At the r2SCAN level, α-BaCu2S2 shows a density of 5.67 g/cm³, an energy above competing phases of 3 meV/atom and a cohesive energy of 4.27 eV/atom.
At the PBE level, CaCu4Ga (space group P-6m2) shows a density of 6.34 g/cm³, an energy above competing phases of -10 meV/atom, a cohesive energy of 3.31 eV/atom and a states at Fermi level of 0.37 per eV per atom.
According to r2SCAN+D4, xenotime-type scandium arsenate has a density of 4.45 g/cm³.
At the rev-vdW-DF2 level, In4TaMoS4 (space group P-6m2) shows a density of 6.56 g/cm³, an energy above competing phases of 41 meV/atom and a states at Fermi level of 0.47 per eV per atom.
At the r2SCAN level, MnFe2As (space group P4/mmm) shows a density of 7.71 g/cm³, a cohesive energy of 3.92 eV/atom and a states at Fermi level of 0.681 per eV per atom.
According to r2SCAN+rVV10, BeBrCl (space group Cmmm) has a density of 3.01 g/cm³, an energy above competing phases of 48 meV/atom and a cohesive energy of 3.60 eV/atom.
At the r2SCAN level, Mo3Al2C (space group P4132) shows a density of 7.30 g/cm³, an energy above competing phases of 61 meV/atom, a cohesive energy of 5.48 eV/atom and a states at Fermi level of 0.61 per eV per atom.
At the r2SCAN+rVV10 level, Tl2PdSe2 (space group Pbam) shows a density of 8.82 g/cm³, an energy above competing phases of -4 meV/atom, a cohesive energy of 3.34 eV/atom and a states at Fermi level of 0.08 per eV per atom.